DFT results

Formula	Case	Theory	Remark	Result
the gas-phase insertion Nb(CH3)3Cl2 + SiH2 → Nb(SiH2CH3)(CH3)2Cl2	-	ωB97M-V//ωB97X-D3(BJ)	this method missed its lab check on transition metals' reaction enthalpies	molar reaction enthalpy ΔrH at T = 298 K -238.0 kJ/mol; molar Gibbs energy change on reaction at 100 °C and a pressure of 1 bar -175.9 kJ/mol; molar Gibbs energy change on reaction at 200 °C and a pressure of 1 bar -159.6 kJ/mol; molar Gibbs energy change on reaction at 300 °C and a pressure of 1 bar -143.6 kJ/mol; molar Gibbs energy change on reaction at 400 °C and a pressure of 1 bar -127.7 kJ/mol
gas-phase ligand exchange Ru(Me-amd)2(CO)2 + Al(CH3)3 → Ru(Me-amd)(CH3)(CO)2 + Al(Me-amd)(CH3)2	Me-amd: N,N'-dimethylacetamidinate	r²SCAN-D4//ωB97X-D3(BJ) (ωB97X-V for some structures)	not checked against measurements	molar reaction enthalpy ΔrH at T = 298 K -69.4 kJ/mol